Simulation summary

Crystal; Symmetry; Theory; Result; expt.
hcp palladium; P6_3/mmc, #194; r2SCAN; "shear modulus 51.3 GPa; Young's modulus 141 GPa; Poisson ratio 0.37; density 11.8 g/cm³; hydrostatic bulk modulus 182 GPa; universal anisotropy index 0.99"; "Pd (Fm-3m): shear modulus 48.1 GPa (293 K), Young's modulus 123 GPa (polycrystal, 293 K), density 11.995 g/cm³ (293 K, X-ray), bulk modulus 180.8 GPa (298 K, isothermal); Pd (fcc, Fm-3m): Poisson's ratio 0.394 (298 K, annealed)"
AuAl5Te8; P-42m, #111; r²SCAN+rVV10; "hole mass (in the ab plane) 0.52 m_e; hole mass (along c) 11 m_e"; -
Ca2Ir2In3Al; Cm, #8; r2SCAN; "mean Bader charge (Ca) 1.38 e; mean Bader charge (Ir) -2.18 e; mean Bader charge (In) 0.06 e; mean Bader charge (Al) 1.42 e"; -
La3Au3Ga; C2/m; r2SCAN; "nearest neighbours (Au–Ga) 2.58 Å; nearest neighbours (Au–Au) 2.93 Å; nearest neighbours (La–Au) 3.12 Å; nearest neighbours (La–Ga) 3.17 Å"; -
C28H46Mn; P-1, #2; r²SCAN+rVV10; "energy above hull 77 meV/atom; cohesive energy 4.48 eV/atom; density 1.23 g/cm³"; -
LaIrAl2; Cmcm, #63; r2SCAN; "electrons per atom (filled shells, Al 3p) 2.1; band centre from the Fermi level (filled shells, Al 3p) -3.04 eV"; -
Pt11In5; P2/m, #10; r2SCAN; states at Fermi level with spin-orbit coupling 0.41 per eV per atom; -
antiperovskite Ti3TlN; -; r2SCAN; "unscreened plasma energy of free electrons 1.08 eV; lowest plasmon 12.75 eV; sunlight absorbed by an opaque piece 47 %; daylight through a 10 nm film 20 %; mean interband ε2 from 800 to 2500 nm 33"; -
FePt4Au; P4/mmm; r2SCAN; mean interband ε2 from 800 to 2500 nm 47; -
LaYCoCu; Amm2; r2SCAN; "log moment slope with log volume 1.58; hydrostatic bulk modulus 53.5 GPa"; -
Cd(VO)2(PO4)2; P2_1/c, #14; r²SCAN+U; "electrons per atom (filled shells, O 2p) 5.0; band centre from the valence band top (filled shells, O 2p) -4.22 eV"; -
Ba3Ag2Al4; C2/m, #12; r2SCAN; "permittivity at 633 nm (ε1) 0.86; permittivity at 633 nm (ε2) 15"; -